Simulation summary

## tetragonal SnF₂, (001) facet, thickness t = 10.2 Å
HSE06 results
calculated lowest direct band-gap energy E_dir: 3.930 eV

## orthorhombic ordered SnS₀.₅Se₀.₅ in Amm2, freestanding sheet, number of layers: 2
GLLB-SC results
calculated lowest direct band-gap energy E_dir: 1.431 eV